DFT results

Compound & Symmetry & Method & Bulk modulus [GPa] \\
\hline
MnCuTe$_{2}$ & P$\bar{3}$m1 & PET-OMat-S (machine-learned potential) & 57 \\
Pb$_{2}$TiSnO$_{6}$ & Amm2 & SevenNet-0 (machine-learned potential) & 73 \\
In$_{2}$Al$_{8}$P$_{5}$Sb$_{5}$ & Cm & PET-OMAD-S (machine-learned potential) & 61 \\
ordered GaP$_{0.5}$As$_{0.5}$ & Pmn2$_{1}$ & GFN1-xTB (tight binding) & 63 \\